According to r²SCAN+D3, Ge3Se4 in R-3m has a theoretical energy gap of 0.00 eV. According to HSEsol, Ga3Mo4Se11 in P321 has a theoretical energy gap of 1.80 eV.